Calculated properties

Crystal; Symmetry; Method; Result
Hf3In2Zr3; Pmmm; r2SCAN meta-GGA; "Drude plasma energy ħΩ_p 3.40 eV; rms band velocity at the Fermi level 3.63 ×10⁵ m/s; product of resistivity and mean free path 16.1 ×10⁻¹⁶ Ω m²; minimum unscreened plasma frequency 3.24 eV; highest plasma frequency ω_p in any direction 3.57 eV; electrical resistivity times electron mean free path (ρ·λ) for transport along the best axis 15.0 ×10⁻¹⁶ Ω m²"
B2SnTa5; I4/mcm; r2SCAN meta-GGA; "Drude plasma energy ħΩ_p 3.25 eV; rms band velocity at the Fermi level 4.35 ×10⁵ m/s; product of resistivity and mean free path 21.2 ×10⁻¹⁶ Ω m²; minimum unscreened plasma frequency 3.16 eV; highest plasma frequency ω_p in any direction 3.41 eV; electrical resistivity times electron mean free path (ρ·λ) for transport along the best axis 20.3 ×10⁻¹⁶ Ω m²"
RhAu2Bi4; C2/m; r2SCAN+rVV10; "Drude plasma energy ħΩ_p 3.53 eV; rms band velocity at the Fermi level 4.96 ×10⁵ m/s; product of resistivity and mean free path 21.3 ×10⁻¹⁶ Ω m²; minimum unscreened plasma frequency 3.07 eV; highest plasma frequency ω_p in any direction 3.97 eV; electrical resistivity times electron mean free path (ρ·λ) for transport along the best axis 17.9 ×10⁻¹⁶ Ω m²"
Nb2RuTa; P4/mmm; r2SCAN meta-GGA; "Drude plasma energy ħΩ_p 5.72 eV; rms band velocity at the Fermi level 6.83 ×10⁵ m/s; product of resistivity and mean free path 10.8 ×10⁻¹⁶ Ω m²; minimum unscreened plasma frequency 5.49 eV; highest plasma frequency ω_p in any direction 5.83 eV; electrical resistivity times electron mean free path (ρ·λ) for transport along the best axis 10.3 ×10⁻¹⁶ Ω m²"
CCoInMn2; P4/mmm; r2SCAN meta-GGA; "Drude plasma energy ħΩ_p 3.64 eV; rms band velocity at the Fermi level 4.24 ×10⁵ m/s; product of resistivity and mean free path 16.7 ×10⁻¹⁶ Ω m²; minimum unscreened plasma frequency 3.40 eV; highest plasma frequency ω_p in any direction 3.75 eV; electrical resistivity times electron mean free path (ρ·λ) for transport along the best axis 15.3 ×10⁻¹⁶ Ω m²"
RuV4W3; Pmmm; r2SCAN meta-GGA; "Drude plasma energy ħΩ_p 5.76 eV; rms band velocity at the Fermi level 6.53 ×10⁵ m/s; product of resistivity and mean free path 10.4 ×10⁻¹⁶ Ω m²; minimum unscreened plasma frequency 5.51 eV; highest plasma frequency ω_p in any direction 6.07 eV; electrical resistivity times electron mean free path (ρ·λ) for transport along the best axis 9.28 ×10⁻¹⁶ Ω m²"
LaY3Pt8; P3m1; r2SCAN meta-GGA; "Drude plasma energy ħΩ_p 2.64 eV; rms band velocity at the Fermi level 3.28 ×10⁵ m/s; product of resistivity and mean free path 25.9 ×10⁻¹⁶ Ω m²; minimum unscreened plasma frequency 2.21 eV; highest plasma frequency ω_p in any direction 3.33 eV; electrical resistivity times electron mean free path (ρ·λ) for transport along the best axis 17.0 ×10⁻¹⁶ Ω m²"
AuHo; Cmcm; r2SCAN meta-GGA; "Drude plasma energy ħΩ_p 3.99 eV; rms band velocity at the Fermi level 4.75 ×10⁵ m/s; product of resistivity and mean free path 15.7 ×10⁻¹⁶ Ω m²; minimum unscreened plasma frequency 3.74 eV; highest plasma frequency ω_p in any direction 4.18 eV; electrical resistivity times electron mean free path (ρ·λ) for transport along the best axis 14.3 ×10⁻¹⁶ Ω m²"
As4Ba2MnPd3; P-4m2; r2SCAN meta-GGA; "Drude plasma energy ħΩ_p 2.93 eV; rms band velocity at the Fermi level 4.05 ×10⁵ m/s; product of resistivity and mean free path 26.7 ×10⁻¹⁶ Ω m²; minimum unscreened plasma frequency 1.17 eV; highest plasma frequency ω_p in any direction 3.49 eV; electrical resistivity times electron mean free path (ρ·λ) for transport along the best axis 19.0 ×10⁻¹⁶ Ω m²"
Au4Mg5Sn; P4/mmm; r2SCAN meta-GGA; "Drude plasma energy ħΩ_p 7.90 eV; rms band velocity at the Fermi level 12.5 ×10⁵ m/s; product of resistivity and mean free path 10.3 ×10⁻¹⁶ Ω m²; minimum unscreened plasma frequency 6.92 eV; highest plasma frequency ω_p in any direction 8.35 eV; electrical resistivity times electron mean free path (ρ·λ) for transport along the best axis 9.38 ×10⁻¹⁶ Ω m²"
Cu3Ni3Pt; P63/m; r2SCAN meta-GGA; "Drude plasma energy ħΩ_p 4.34 eV; rms band velocity at the Fermi level 3.16 ×10⁵ m/s; product of resistivity and mean free path 11.5 ×10⁻¹⁶ Ω m²; minimum unscreened plasma frequency 4.26 eV; highest plasma frequency ω_p in any direction 4.38 eV; electrical resistivity times electron mean free path (ρ·λ) for transport along the best axis 11.3 ×10⁻¹⁶ Ω m²"
B3Ba4CaN6; Im-3m; r2SCAN meta-GGA; "Drude plasma energy ħΩ_p 1.64 eV; rms band velocity at the Fermi level 1.44 ×10⁵ m/s; product of resistivity and mean free path 32.9 ×10⁻¹⁶ Ω m²"
Ca2Pt2Sr3; C2/c; r2SCAN meta-GGA; "Drude plasma energy ħΩ_p 2.23 eV; rms band velocity at the Fermi level 3.49 ×10⁵ m/s; product of resistivity and mean free path 36.5 ×10⁻¹⁶ Ω m²; minimum unscreened plasma frequency 1.90 eV; highest plasma frequency ω_p in any direction 2.48 eV; electrical resistivity times electron mean free path (ρ·λ) for transport along the best axis 29.7 ×10⁻¹⁶ Ω m²"
Ag5EuIn; Pnma; r2SCAN meta-GGA; "Drude plasma energy ħΩ_p 3.10 eV; rms band velocity at the Fermi level 4.37 ×10⁵ m/s; product of resistivity and mean free path 24.6 ×10⁻¹⁶ Ω m²; minimum unscreened plasma frequency 2.61 eV; highest plasma frequency ω_p in any direction 3.45 eV; electrical resistivity times electron mean free path (ρ·λ) for transport along the best axis 20.9 ×10⁻¹⁶ Ω m²"
Ca6PtAg; Amm2; r2SCAN meta-GGA; "Drude plasma energy ħΩ_p 3.16 eV; rms band velocity at the Fermi level 4.21 ×10⁵ m/s; product of resistivity and mean free path 22.4 ×10⁻¹⁶ Ω m²; minimum unscreened plasma frequency 2.89 eV; highest plasma frequency ω_p in any direction 3.51 eV; electrical resistivity times electron mean free path (ρ·λ) for transport along the best axis 19.0 ×10⁻¹⁶ Ω m²"
Ag5Au2Bi; Immm; r2SCAN meta-GGA; "Drude plasma energy ħΩ_p 6.31 eV; rms band velocity at the Fermi level 10.0 ×10⁵ m/s; product of resistivity and mean free path 13.1 ×10⁻¹⁶ Ω m²; minimum unscreened plasma frequency 6.01 eV; highest plasma frequency ω_p in any direction 6.49 eV; electrical resistivity times electron mean free path (ρ·λ) for transport along the best axis 12.8 ×10⁻¹⁶ Ω m²"